Calculated properties

HISS run on 4H-SiC in P63mc, P on C's site next to Ti on Si's site, on the quasi-cubic site of C and the quasi-cubic site of Si, net spin 0 μB at charge +1 and 1 μB at charge 0 (remark: such barriers missed their lab check, and real ones can be far lower) finished: Marcus capture barrier (electron capture at charge +1) = 0.35 eV, Marcus capture barrier (hole capture at charge 0) = 2.34 eV
HSE run on gallium arsenide, defect pair of an As vacancy and a S-for-As substitution (V_As–S_As), M_tot = 0 μ_B at q = +2, M_tot = 1 μ_B at q = +1 (remark: one charge is never the lowest (negative U); the pair isn't bound at some charges; the carrier changes its orbital on the way; one vibration describes it poorly; such barriers missed their lab check, and real ones can be far lower) finished: Marcus capture barrier (electron capture at charge +2) = 0.02 eV, classical capture barrier from the configuration-coordinate curves (hole capture at charge +1) = 0.00 eV, Marcus capture barrier (hole capture at charge +1) = 0.00 eV
HISS run on silicon, defect pair of the Si self-interstitial and a substitutional As dopant (Si_i–As_Si), M_tot = 1 μ_B at q = 0, M_tot = 0 μ_B at q = -1 (remark: it has rearranged away from the named sites; other motions may carry the capture; such barriers missed their lab check, and real ones can be far lower) finished: Marcus capture barrier (electron capture at charge 0) = 0.11 eV, Marcus capture barrier (hole capture at charge -1) = 1.36 eV
r²SCAN run on InGaZnO4 in P2/m, Al on Ga's site next to a vacancy of Zn, with its cations ordered, net spin 0 μB at charge 0 and 1 μB at charge -1, in a metastable form at charge 0 (remark: one charge is never the lowest (negative U); may be a broken-symmetry spin state; from an extrapolated curve; such barriers missed their lab check, and real ones can be far lower) finished: Marcus capture barrier (electron capture at charge 0) = 1.44 eV, classical capture barrier from the configuration-coordinate curves (hole capture at charge -1) = 0.04 eV, Marcus capture barrier (hole capture at charge -1) = 0.04 eV
HISS run on monoclinic ZrO2 in P21/c, As on Zr's site, net spin 0 μB at charge +1 and 1 μB at charge 0 (remark: one charge is never the lowest (negative U); one vibration describes it poorly; the carrier changes its orbital on the way; such barriers missed their lab check, and real ones can be far lower) finished: Marcus capture barrier (electron capture at charge +1) = 0.01 eV
r²SCAN run on magnesium oxide, B-for-Mg substitution (B_Mg), M_tot = 1 μ_B at q = 0, M_tot = 0 μ_B at q = -1 (remark: one vibration describes it poorly; from an extrapolated curve; such barriers missed their lab check, and real ones can be far lower) finished: Marcus capture barrier (electron capture at charge 0) = 0.41 eV, Marcus capture barrier (hole capture at charge -1) = 1.28 eV
r²SCAN run on quartz (silica) in #154, defect pair of an O vacancy and a C-for-O substitution (V_O–C_O), M_tot = 2 μ_B at q = 0, M_tot = 1 μ_B at q = -1 (remark: the spin is unsure; a lower electronic state was found; such barriers missed their lab check, and real ones can be far lower) finished: Marcus capture barrier (electron capture at charge 0) = 0.80 eV, Marcus capture barrier (hole capture at charge -1) = 1.25 eV
r²SCAN run on rutile tin dioxide in #136, Al-for-Sn substitution (Al_Sn), M_tot = 1 μ_B at q = 0, M_tot = 0 μ_B at q = -1 (remark: from an extrapolated curve; such barriers missed their lab check, and real ones can be far lower) finished: Marcus capture barrier (electron capture at charge 0) = 1.01 eV, classical capture barrier from the configuration-coordinate curves (hole capture at charge -1) = 0.02 eV, Marcus capture barrier (hole capture at charge -1) = 0.02 eV